B2GP-PLYP-D3(BJ)//ωB97X-D3(BJ) predicts that the gas-phase dissociative ionization e⁻ + RhCp(CO)(PF3) → RhCp(PF3) + CO⁺ + 2 e⁻ (remark: not checked against measurements; a ground state's spin is unsure) has a thermochemical threshold energy at 0 K of 16.65 eV.
r2SCAN+rVV10 gives adsorbed CO2 on a fluorinated monoclinic HfO2 (-111) surface carrying 18.3 F atoms per nm² (molecular adsorption, coverage 0.76 nm⁻²) (remark: not checked against measurements; the surface is metastable, as it has a lower form) an adsorption energy (negative if bound) of -0.37 eV.
ωB97M-V//ωB97X-D3(BJ) predicts that the gas-phase ion-pair formation e⁻ + TiCpCl3 → TiCl3⁻ + Cp⁺ + e⁻ (remark: not checked against measurements) has a thermochemical threshold energy at 0 K of 9.09 eV.
r2SCAN+rVV10 on rescaled r2SCAN geometries predicts that interstitial sulfur diffusion in copper dialuminide (CuAl2) (space group I4/mcm) (remark: not checked against measurements) has a migration barrier for diffusion in three dimensions (without zero-point energy) of 2.13 eV and a migration barrier for diffusion in three dimensions (with zero-point energy from r2SCAN) of 2.11 eV.
r2SCAN-D4//ωB97X-D3(BJ) predicts that the gas-phase ligand exchange SiBr4 + SiH2Cl2 → SiBr3Cl + SiH2BrCl (remark: not checked against measurements) has a reaction enthalpy at 298 K of -0.9 kJ/mol.
HSE06 on r2SCAN geometries predicts that an O atom (bonded to 2 In and 1 Ga; 3.68 Å from the defect) at an O vacancy (charge 0; the missing O was bonded to 1 In and 2 Ga; nearest metals Ga at 1.4 Å, Ga at 2.0 Å, In at 2.1 Å, Ga at 3.4 Å and Ga at 3.4 Å) in indium gallium oxide (amorphous, 1 In per 2 Ga) (remark: such values missed their lab check; a learned potential made the glass) has a quadrupole coupling C_Q of ¹⁷O of 6.64 MHz.
RPBE gives the Ca adatom on Ca-terminated I4/mmm Al4Ca(001) (ideal cut, lowest-energy termination) (remark: not checked against measurements; uses lower magnetic states in which it wasn't relaxed; this ideal face wouldn't be stable in equilibrium) an effective formation energy (against the bulk, stoichiometric crystal at 300 °C) of 2.50 eV.
r2SCAN+rVV10 predicts that a 2-atom Au cluster on monolayer h-BN (lowest heaped or upright form) has a shortest Au-Au distance within the cluster of 2.47 Å, a shortest distance to a surface N atom of 2.23 Å, a net Bader charge on the cluster of -0.12 e, a net Hirshfeld spin moment on the cluster of 0.0 μB and an adhesion energy against the free cluster frozen in this shape (positive if bound) of 1.13 eV.